First-principles data

r²SCAN gives CsCl-type InLa a ΔE_f of -0.64 eV atom⁻¹.
r²SCAN gives Nb2SCl3 in C2/m a ΔE_f of -1.41 eV atom⁻¹.
PBEsol gives RuReO4 (ruthenium rhenium oxide) in P2/c a ΔE_f of -1.34 eV atom⁻¹.
r2SCAN+U gives FeBaRaTeO6 in C2/m a ΔE_f of -2.22 eV atom⁻¹.
r²SCAN predicts that KAu3C4N4 in R-3m has a ΔE_f of 0.13 eV atom⁻¹.
r²SCAN gives Bi2CuMnO6 in P1 a ΔE_f of -1.37 eV atom⁻¹.
r²SCAN gives Rb2Na4Te3 (rubidium sodium telluride) in I4/mmm a ΔE_f of -1.18 eV atom⁻¹.
r²SCAN gives CsPt3Tl intermetallic in Cmcm a ΔE_f of -0.12 eV atom⁻¹.
PBE gives LaTi2Be9 intermetallic in R-3m a ΔE_f of -0.04 eV atom⁻¹.
r²SCAN predicts that MgMnNi4 intermetallic in F-43m has a ΔE_f of -0.16 eV atom⁻¹.
r²SCAN gives ThIn intermetallic in Pnma a ΔE_f of -0.39 eV atom⁻¹.
r2SCAN+rVV10 predicts that SnCdTeO6 in P312 has a ΔE_f of -1.49 eV atom⁻¹.